DFT results

- dolomite CaMgC2O6, neutral V(Mg) defect, 40-atom cell: HSE06 theoretical largest gap near E_F 6.481 eV, theoretical energy separation between the highest filled and lowest empty states 0.061 eV, total magnetization of the cell 2 Bohr magnetons, largest on-site spin moment 0.175 Bohr magnetons
- hexagonal NbSi2: PW91 DOS near E_F (about ±0.2 eV) 0.390 states/eV per atom